With r²SCAN+rVV10//rev-vdW-DF2, we obtain for an adlayer of NH3 on Al-terminated Al3Ti(110) (1.4 nm² cell) (remark: not checked against measurements) a mean adsorption energy per adsorbate at 0.7 per nm² (negative values mean binding) of -0.92 eV, a mean adsorption energy per adsorbate at 2.9 per nm² (negative values mean binding) of -0.75 eV and a mean adsorption energy per adsorbate at 4.3 per nm² (negative values mean binding) of -0.65 eV.

Calculations on oxygen vacancy in 2:1:3 amorphous In-Ga-Zn oxide (In:Ga:Zn cation ratio) (162-atom supercell, sample 1) with HISS (remark: a learned potential made the glass; not checked against measurements; corrected for the glass's own relaxation) yield a percolation threshold energy for long-range hopping above the most stable site, charge state +2 of 1.75 eV.

With PBEsol, we obtain for boron atoms inserted at random interstitial positions in iridium (Ir) (Fm-3m) (5.8 defects per 100 lattice sites) a typical B–B NN distance of 2.82 Å, a typical dNN(B→Ir) of 2.05 Å and a typical Ir–Ir NN distance of 2.65 Å.

Calculations on cubic perovskite BaNbO3 (Pm-3m) (r2SCAN structure) with LAK + Boltzmann transport with a constant relaxation time (remark: the same calculation in r2SCAN missed its lab check on Hall coefficients for a constant mean free path) yield an ordinary low-field Hall coefficient RH at 295 K (negative for electrons) of -3.19 ×10⁻¹⁰ m³/C.

Calculations on N on O's site in amorphous In-Zn oxide (In:Zn = 5:1) (at an O site originally bonded to Zn at 1.93 Å, In at 2.10 Å, In at 2.14 Å) with HSE06 (relaxed in HSE06) (remark: a learned potential made the glass; not checked against measurements, and a related check on crystals missed; the RPA puts such levels lower in energy; one site in one model) yield a (+1/-1) CTL below the CBM of -0.13 eV.

With HSE06-D3(BJ)//r²SCAN+rVV10, we obtain for the reaction RuO4 → RuO4* (in which the surface's Si-N bond parts) on NH2/NH-terminated amorphous Si3N4 (4.3 NH2/nm², 4.3 NH/nm²) (A = 1.16 nm² per cell) (remark: not checked against measurements; its edge-sharing tetrahedra may be unusually reactive; its electronic state is in doubt; one patch of a glass that a learned potential made; the slab has a lower form) an annealed-surface reaction energy, separated reactants to adsorbed products of -1.99 eV.

Calculations on a Ga atom (bonded to 4 O; to 5 O without the defect; 2.25 Å from the defect) at an O vacancy holding one H (charge -1; as H on metal; the missing O was bonded to 4 Ga; nearest metals Ga at 1.7 Å, Ga at 2.0 Å, Ga at 2.2 Å, Ga at 2.2 Å and Ga at 3.3 Å) in amorphous In-Ga-O with In:Ga = 1:2 with HSE06 on r²SCAN geometries (remark: such values missed their lab check; a learned potential made the glass; it may ionize in a larger cell; metals trap two of the electrons, and in HSE06 such forms are almost never as stable as charge +1) yield a nuclear quadrupole coupling constant C_Q of ⁷¹Ga of 19.8 MHz.

Calculations on the Te-C pair (Te_Si–C_i) in diamond cubic elemental silicon (Fd-3m) (charge +2, C1 symmetry, atom: the defect's C, with 4 Si as neighbours) with r2SCAN yield a highest local vibrational mode (LVM) frequency with only this atom allowed to move of 767 1/cm, a ν̃_E (intermediate-stiffness axis, all other atoms fixed) of 632 1/cm and a lowest principal Einstein frequency of the atom with the rest of the lattice held fixed of 441 1/cm.

With ωB97M-V/C-PCM//B3LYP-D4, we obtain for Si–Sn bond oxidation by peracetic acid in water (SiH2(OH)–SnH3 cluster model of SiGeSn) (reactants plus 3 explicit H2O, etchant conc. 1 M, multistep oxidative route) (remark: this method missed its lab check) a ΔGRC relative to isolated reactants (T = 25 °C) of 19.1 kJ/mol, a Gibbs free energy of the first transition state (Si-O bond formation and 2 H transfers) relative to the separated reactants at 25 °C of 77.4 kJ/mol, a ΔG of the adduct intermediate with respect to the separate reactants at 25 °C of 67.1 kJ/mol, a G(TS2) − G(separated reactants) at 25 °C (TS2: Sn–O formation, Si–Sn and O–O cleavage, H transfer) of 85.1 kJ/mol and a Gibbs free energy of the product complex relative to the separated reactants at 25 °C of -436.4 kJ/mol.

With ωB97M-V//ωB97X-D3(BJ), we obtain for the gas-phase abstraction Ti(N(CH3)2)3Cp + H → Ti(CH3NCH2)(N(CH3)2)2Cp + H2 (remark: this method missed its lab check on transition metals' reaction enthalpies) a H(products) − H(reactants) at 298 K of -112.3 kJ/mol, a Gibbs free energy of the products relative to the reactants at 100 °C and 1 bar of -120.8 kJ/mol, a Gibbs free energy of the products relative to the reactants at 200 °C and 1 bar of -123.0 kJ/mol, a Gibbs free energy of the products relative to the reactants at 300 °C and 1 bar of -125.2 kJ/mol and a Gibbs free energy of the products relative to the reactants at 400 °C and 1 bar of -127.4 kJ/mol.

Calculations on CH3NH2 on Co(0001) with rev-vdW-DF2 yield a ΔZPE of adsorption of 0.08 eV, a q_ads (Bader) of 0.09 e, a ΔΦ_ads at an area of 0.85 nm² per adsorbate of -1.12 eV and a top harmonic vibrational frequency of the adsorbed species of 3385 1/cm.

Calculations on an O vacancy with added 2 F near the interface of Al2O3 on GaN(0001) (0.8 Å from the Ga-face GaN (0001) interface (interface 1) into the amorphous Al2O3) with r2SCAN (remark: one site in one model; not checked against measurements) yield a binding energy (positive if bound) relative to 2 separate atoms of interstitial F 5.2 Å into the amorphous Al2O3 (Fermi level at the CBM of GaN) of 0.31 eV.

Calculations on an O atom (bonded to 3 In and 1 Zn; 3.73 Å from the defect) at an O vacancy holding one H (charge +1; as H on metal; the missing O was bonded to 3 In and 1 Zn; nearest metals Zn at 2.2 Å, In at 2.2 Å, In at 2.3 Å, In at 2.3 Å and Zn at 3.4 Å) in amorphous In-Zn-O with In:Zn = 2:1 with r2SCAN (remark: such values missed their lab check; a learned potential made the glass; the sign means little, as η is near 1) yield a ¹⁷O quadrupole coupling constant (C_Q) of -1.08 MHz and a quadrupolar asymmetry parameter ηQ of 0.98.

Calculations on a loss peak (mostly the bend of OH bonded to Si) in the infrared difference spectrum (after less before, reacting groups only, field normal to the surface, 20 cm-1 line width) of the step O-H* + O-SiMe2(NMe2)* → (O)2SiMe2* + HNMe2 (earlier: SiMe2(NMe2)2 binds at O-H and loses NMe2 as HNMe2) on amorphous SiO2 with 4.1 OH per nm² (1.5 nm² cell) with r²SCAN+rVV10 (remark: such values missed their lab check in r2SCAN+rVV10; one small patch, and a learned potential made the glass; the product may have lower forms) yield a vibrational frequency in the harmonic approximation of 1108 1/cm.

With PBEsol, we obtain for interstitial B in cobalt disilicide (CoSi2) (Fm-3m) (remark: not checked against measurements) a defect formation energy relative to the lowest-energy B site at the Co-rich limit where a native defect becomes spontaneous of 1.58 eV, a defect formation energy relative to the lowest-energy B site at the Si-rich limit where a native defect becomes spontaneous of 2.44 eV and a relative formation energy of B (most stable site = 0) at chemical potentials midway between the two limits of 2.01 eV.

With LDA, we obtain for perovskite NdLuO3 (stress-free, space group Pnma, pseudocubic axes a ≤ b ≤ c, single domain at 0 K and fixed strain) a static dielectric constant along a of 22.0, a zero-frequency dielectric constant for E ∥ b of 22.0 and a static dielectric constant along c of 26.8.

Calculations on an isolated pair of neutral Li and W atoms (lowest electronic state found, classical scattering by the repulsive part of the potential, Li striking W at rest, by laboratory energy) with scalar-relativistic r²SCAN (remark: not checked against measurements) yield a nuclear stopping cross-section Sn(E) at E = 104 eV of 15.3 eV Å², a nuclear stopping cross-section Sn(E) at E = 311 eV of 24.8 eV Å², a nuclear stopping cross-section Sn(E) at E = 1038 eV of 37.5 eV Å² and a nuclear stopping cross-section Sn(E) at E = 3113 eV of 47.7 eV Å².

With r²SCAN+rVV10, we obtain for atomic Cl adsorbed on Ge(111), with one Cl on each top Ge atom (surface coverage 0.80 /nm²) (remark: a self-trapped state could be lower; the gap nearly closes, so it's sensitive to the cell and method; a bond of the surface opens) a nonlocal dispersion component of E_ads of -0.17 eV, a ΔZPE of adsorption of 0.04 eV and a top harmonic vibrational wavenumber of the adsorbate of 383 1/cm.

With detailed balance with unit sticking on optB88-vdW//rev-vdW-DF2, we obtain for the SiClF3 adsorbate on the Co/Si-terminated CoSi(100) facet (remark: the same calculation in rev-vdW-DF2 missed its lab check on binding energies) a common logarithm of the desorption rate coefficient k_des in s⁻¹ at 200 °C of 11.5, a common logarithm of the desorption rate coefficient k_des in s⁻¹ at 300 °C of 12.2 and a common logarithm of the desorption rate coefficient k_des in s⁻¹ at 400 °C of 12.6.

With r2SCAN, we obtain for the (111) facet of nickel monoaluminide (NiAl) (Pm-3m) (relaxed 1×1 slab with Ni and Al terminations, thickness 16.5 Å, interlayer spacing at the cut 0.83 Å, outermost Ni of the Ni-terminated surface) a z − z_bulk (z along the outward surface normal) of -0.25 Å, a displacement parallel to the surface from the ideal bulk site of 0.00 Å, a Bader effective charge Q of -1.32 e and a minimum Ni-Al distance of 2.262 Å.

Calculations on intermediate IM2 in the attack of HF on SiH(SiH3)2-GeH3 (a molecular model of SiGe) leading to Si–Ge cleavage in water (3 further explicit waters, etchant at 1 mol/L, associative path; at this point: with the bond broken and a new group on the center) with B3LYP-D4/C-PCM yield a Si-Ge bond distance (bond to the leaving group) of 3.691 Å, a Si–F bond distance (new bond) of 1.674 Å and an angle θ between the newly formed bond and the bond to the leaving group (LG) of 169 °.

With LAK on r²SCAN geometries, we obtain for a Zn atom (neighbours O at 1.91, 1.93, 1.96 and 2.00 Å; nearest metal Ga at 3.10 Å; 7.06 Å from the defect) at an O vacancy holding one H (charge 0; as H on metal; the missing O was bonded to 1 Ga and 3 Zn; nearest metals Zn at 1.7 Å, Zn at 2.0 Å, Ga at 2.2 Å, Zn at 2.3 Å and Ga at 3.3 Å) in amorphous Ga-Zn-O with Ga:Zn = 1:1 (remark: a learned potential made the glass; this form is never the stable one in HSE06) a spin-up minus spin-down s-electron count in the atomic PAW sphere of 0.002 electrons, a p-projected spin density integrated over the atomic PAW sphere of 0.002 electrons and an atomic d spin population ρd within the PAW radius of 0.002 electrons.

With harmonic transition-state theory on rev-vdW-DF2, we obtain for the reaction CHNH* → CH* + NH* on Si-terminated MnP-type RhSi(011) (axes b < a < c) (remark: this method missed its lab check on barriers) a decadic logarithm of the forward rate coefficient in s⁻¹ at 200 °C of -5.4, a decadic logarithm of the forward rate coefficient in s⁻¹ at 300 °C of -2.2, a decadic logarithm of the forward rate coefficient in s⁻¹ at 400 °C of 0.1 and a log10(k_rev/s⁻¹) at 300 °C, per site at unit coverages of 8.6.

Calculations on an O atom (bonded to 2 In and 1 Ga; 3.14 Å from the defect) at an O vacancy holding two H (charge 0; as two H on metals; the missing O was bonded to 2 In and 1 Zn; nearest metals In at 2.0 Å, In at 2.4 Å, Zn at 3.2 Å, Ga at 3.3 Å and Ga at 3.6 Å) in InGaZnO4 in the amorphous state with r2SCAN (remark: not checked against measurements; a learned potential made the glass; with the core hole its sign may differ) yield an O 1s binding energy shift in the initial-state approximation, relative to the O mean in the pristine film of -0.56 eV and an O 1s binding energy shift in the initial-state approximation, relative to the same atom without the defect of -0.06 eV.

With RPBE//rev-vdW-DF2, we obtain for W(CH3NCH2)(N(CH3)2) adsorbed on Si-terminated tetragonal WSi2(112) (remark: the same calculation in rev-vdW-DF2 missed its lab check) a formation energy referenced to solid W and gas-phase CH4, NH3 and H2 of 4.21 eV.

With r²SCAN ΔSCF on r²SCAN+rVV10 geometries, we obtain for a surface Mo atom (bonded to 10 Mo, and to Si of the adsorbate; level with the adsorbate-free surface's top heavy atom) beside the adsorbed product of the step SiMe3(NMe2) → SiMe3* + NMe2* on adsorbate-free Mo(110) (at a coverage of 0.89/nm²) (remark: its lab check passed, but had no case like this; the product may have lower forms) a Mo 3d5/2 core-level binding energy relative to EF (calibrated against one experimental peak) of 227.59 eV, a Mo 3d5/2 CLS relative to the substrate component of -0.31 eV, an initial-state component of the Mo 3d5/2 binding energy shift with respect to the substrate line of -0.23 eV and a final-state contribution to the Mo 3d5/2 core-level shift relative to the substrate peak of -0.08 eV.

Calculations on interstitial H in a stack of monoclinic HfO2(001) between Ti3AlC(001) electrodes (8.5 Å from the electrode's outer plane at interface 1, in the monoclinic HfO2, 7.5×10¹³ per cm²) with LAK (remark: one site in one model) yield an equilibrium defect charge state at the electrode's Fermi level of -1 e, a change in the electrode's Bader electron count caused by the defect of -0.20 and a Q_Bader(H) of -0.57 e.

Calculations on a Si atom (bonded to 3 Si at 2.38 to 2.43 Å; 0.0 Å from the defect's centre; 0.2 Å into the Si from the interface) at a Si dangling bond (backed by three Si) (charge -1; 0.2 Å into the Si from the interface) in a stack of Al2O3 on Si(001) with r²SCAN ΔSCF on HSE06 geometries (remark: atoms' shifts narrowly missed their lab check; one small model of the interface; the frozen core made Si's shifts 12% too large in test molecules) yield a Si 2p CLS vs. the same atom with the defect absent of -1.41 eV.

Calculations on a (001)-oriented SrRuO3/P4mm-PbTiO3/SrRuO3 heterostructure with SrO-terminated electrodes under short-circuit boundary conditions (17 cation planes thick, ending in TiO2, cubic perovskite SrRuO3 strained to fit the film, abrupt single-domain model, with Hf in place of all the outermost cations at its top interface) with r²SCAN+rVV10 (remark: not checked against measurements; carriers spilled into the film in r2SCAN+rVV10, so barriers and fields reflect a pinned band edge, not the interface) yield a top-electrode voltage at which both polarization states are equally stable (to first order) of -0.31 V.

With LC-ωPBE-D3(BJ)/SMD//B3LYP-D4, we obtain for the aqueous-phase reaction of HF with the cyclic silicon nitride cluster Si(NH2)2NH(SiH2NH)2 that breaks the Si–N bond of Si(NH2)2-NH (microsolvated by 3 extra waters, 1 mol/L etchant, associative route) (remark: this method missed its lab check) a ΔGRC relative to isolated reactants (T = 25 °C) of -7.6 kJ/mol, a ΔG_TS1 relative to the sum of the isolated reactants (Si–F bond making, T = 25 °C) of 19.1 kJ/mol, a Gibbs energy change from the separated reactants to the first intermediate (adduct) at 25 °C of -27.5 kJ/mol, a relative Gibbs energy of the adduct INT2 (25 °C, separated reactants as zero) of 10.2 kJ/mol, a Gibbs free energy change at 25 °C from the isolated reactants to the third transition state (transfer of hydrogen) of 12.9 kJ/mol and a Gibbs free energy of the third intermediate (adduct) relative to the separated reactants at 25 °C of -7.9 kJ/mol.

With ωB97M-V//r²SCAN+rVV10, we obtain for the etch step *Hf + *NH2 + HF(g) → *Hf-F + NH3(g) (HF turning NH2 into NH3) on aminated monoclinic HfO2(001), with 3.8 bridging NH2 and 3.8 bridging OH per nm² (1.06 nm² cell) (remark: not checked against measurements; a better way to the gas may need less; the surface is metastable, as it has a lower form) a reaction energy of the product desorption step of 1.26 eV.

Calculations on one added water molecule (whole or as two hydroxyls) in amorphous Ga-Zn oxide (Ga:Zn = 1:5) (mean over sites beside voids) with r2SCAN (remark: a learned potential made the glass; not checked against measurements, and a related check on crystals missed) yield a reaction energy for dissociation of the molecule into two hydroxyls of -0.68 eV.